Q: What does r²SCAN give for Sc2Ir5P2 (scandium iridium phosphide) (P4/mmm)?
A: The maximum ρλ over the transport axes is 29.5 ×10⁻¹⁶ Ω m².

Task: estimate the r²SCAN result for HoRu2SiC (Cmcm).
Answer: maximum ρλ over the transport axes 22.5 ×10⁻¹⁶ Ω m²

Task: estimate the r²SCAN result for intermetallic TaPd4Au3 (C2/m).
Answer: maximum ρλ over the transport axes 20.5 ×10⁻¹⁶ Ω m²

Task: estimate the r²SCAN result for NiZr6N4 (nickel zirconium nitride) (Cmcm).
Answer: maximum ρλ over the transport axes 26.5 ×10⁻¹⁶ Ω m²

Task: estimate the r²SCAN result for intermetallic Pd5Au2Zn2 (C2/m).
Answer: maximum ρλ over the transport axes 16.1 ×10⁻¹⁶ Ω m²

Task: estimate the r²SCAN result for intermetallic LaPdAl (Pbcm).
Answer: maximum ρλ over the transport axes 24.5 ×10⁻¹⁶ Ω m²

Task: estimate the r²SCAN result for intermetallic Ca2Rh4Sn3 (Cmce).
Answer: maximum ρλ over the transport axes 29.8 ×10⁻¹⁶ Ω m²

Task: estimate the r²SCAN result for InMo6Se4S4 (P1).
Answer: maximum ρλ over the transport axes 73.3 ×10⁻¹⁶ Ω m²

Task: estimate the r²SCAN result for intermetallic CuAu8Ga2 (C2/m).
Answer: maximum ρλ over the transport axes 22.0 ×10⁻¹⁶ Ω m²

Task: estimate the r²SCAN result for intermetallic Hf5CuZn4 (P4/mmm).
Answer: maximum ρλ over the transport axes 79.1 ×10⁻¹⁶ Ω m²

Q: What does r²SCAN give for intermetallic Pt2Cu (Cmcm)?
A: The maximum ρλ over the transport axes is 14.6 ×10⁻¹⁶ Ω m².

Q: What does r²SCAN give for intermetallic Y2Au3GaAl4 (P-4m2)?
A: The maximum ρλ over the transport axes is 24.3 ×10⁻¹⁶ Ω m².